Simulation summary

rhombohedral Zr₂Be₂C₃ (R3̄m, rhombohedral) | DFT (r2SCAN) | 300 K resistivity of 8-nm-wide square nanowires calculated with the r²SCAN functional 57.3 micro-ohm cm
hexagonal Sc₂HfB₆ (P6/mmm, hexagonal) | DFT (r2SCAN) | 300 K resistivity of 8-nm-wide square nanowires calculated with the r²SCAN functional 20.1 micro-ohm cm
ScCuAl4 (I4/mmm) | DFT (r2SCAN) | 300 K resistivity of 8-nm-wide square nanowires calculated with the r²SCAN functional 23.5 micro-ohm cm
hexagonal Ti₆Si₂C (P6̄2m, hexagonal) | DFT (r2SCAN) | 300 K resistivity of 8-nm-wide square nanowires calculated with the r²SCAN functional 13.1 micro-ohm cm
rhombohedral HfTi₃OsIr₃Sb₄ (R3m, rhombohedral) | DFT (r2SCAN) | 300 K resistivity of 8-nm-wide square nanowires calculated with the r²SCAN functional 97.3 micro-ohm cm
tetragonal CaY₄PtAu₉ (I4mm, tetragonal) | DFT (r2SCAN) | 300 K resistivity of 8-nm-wide square nanowires calculated with the r²SCAN functional 29.5 micro-ohm cm
tetragonal Sm₃Ni₂B₂N₃ (I4/mmm, tetragonal) | DFT (r2SCAN) | 300 K resistivity of 8-nm-wide square nanowires calculated with the r²SCAN functional 44.6 micro-ohm cm
tetragonal Nd₂BiO (P4/nmm, tetragonal) | DFT (r2SCAN) | 300 K resistivity of 8-nm-wide square nanowires calculated with the r²SCAN functional 44.6 micro-ohm cm
cubic NiAlSi (F4̄3m, cubic) | DFT (r2SCAN) | 300 K resistivity of 8-nm-wide square nanowires calculated with the r²SCAN functional 15.1 micro-ohm cm
hexagonal V₂Be₃Si (P6₃/mmc, hexagonal) | DFT (r2SCAN) | 300 K resistivity of 8-nm-wide square nanowires calculated with the r²SCAN functional 23.3 micro-ohm cm
monoclinic Sc₃Ga₂Al₆Ge (C2/m, monoclinic) | DFT (r2SCAN) | 300 K resistivity of 8-nm-wide square nanowires calculated with the r²SCAN functional 28.0 micro-ohm cm
rhombohedral YZrNbB₆ (R3m, rhombohedral) | DFT (r2SCAN) | 300 K resistivity of 8-nm-wide square nanowires calculated with the r²SCAN functional 43.3 micro-ohm cm